{"formula": "amorphous oxide of Ga and Zn in the atomic ratio 1:5", "case": "O atom (bonded to 1 Ga and 2 Zn; 3.67 Å from the defect) at interstitial H (charge -1; as H on metal; nearest metals Zn at 1.7 Å, Ga at 1.8 Å, Zn at 2.2 Å, Zn at 3.0 Å and Zn at 3.1 Å)", "xc": "r2SCAN", "remark": "such values missed their lab check; a learned potential made the glass; usually not the lowest form at this charge", "C_Q(¹⁷O) [MHz]": 3.04, "quadrupolar asymmetry": 0.42}
{"formula": "amorphous In-Ga-Zn oxide (In:Ga:Zn = 1:1:2)", "case": "O atom (bonded to 4 Zn; 3.81 Å from the defect) at an O vacancy with one H 2.2 Å away (charge -1; as H on metal; the missing O was bonded to 2 Ga and 1 Zn; the metals nearest to the vacant site are Ga at 1.6 Å, Zn at 1.7 Å, Ga at 2.7 Å, Zn at 3.1 Å and Zn at 3.2 Å)", "xc": "r2SCAN", "remark": "such values missed their lab check; a learned potential made the glass; metals trap two of the electrons, and in HSE06 such forms are almost never as stable as charge +1; includes a lasting rearrangement of the glass", "C_Q(¹⁷O) [MHz]": -2.27, "quadrupolar asymmetry": 0.23}
{"formula": "amorphous oxide of Ga and Zn in the atomic ratio 2:1", "case": "O atom (bonded to 2 Ga and 1 Zn; 3.64 Å from the defect) at an O vacancy holding one H (charge +1; as H on metal; the missing O was bonded to 2 Ga and 1 Zn; nearest metals Ga at 1.8 Å, Zn at 2.1 Å, Ga at 2.7 Å, Ga at 3.6 Å and Ga at 3.6 Å)", "xc": "r2SCAN", "remark": "such values missed their lab check; a learned potential made the glass", "C_Q(¹⁷O) [MHz]": 6.09, "quadrupolar asymmetry": 0.45}
{"formula": "a-In–Ga–Zn–O with cation ratio In:Ga:Zn = 2:3:1", "case": "O atom (bonded to 1 In, 2 Ga and 1 Zn; 3.50 Å from the defect) at interstitial H (charge +1; as a hydroxyl; nearest metals Ga at 2.5 Å, In at 2.7 Å, In at 2.9 Å, Zn at 3.1 Å and Ga at 3.1 Å)", "xc": "r2SCAN", "remark": "such values missed their lab check; a learned potential made the glass", "C_Q(¹⁷O) [MHz]": -3.18, "quadrupolar asymmetry": 0.19}